Task: estimate the r2SCAN+rVV10 result for a loss peak (mostly the O-H stretch of hydrogen-bonded OH bonded to Si; the lower in wavenumber of 2 such) in the infrared difference spectrum (after less before, reacting groups only, field normal to the surface, 20 cm-1 line width) of the step Hf-O-H* + InMe3 → Hf-O-InMe2* + CH4 (earlier: HfCl4 binds at O-H and loses Cl as HCl, then H2O replaces the grafted group's Cl with OH, releasing HCl (three times)) on α-cristobalite SiO2(101) with a single-silanol density of 4.9 nm⁻² (1.6 nm² supercell) (remark: such values missed their lab check in r2SCAN+rVV10; the product may have lower forms).
Answer: ν̃_harm 3331 cm-1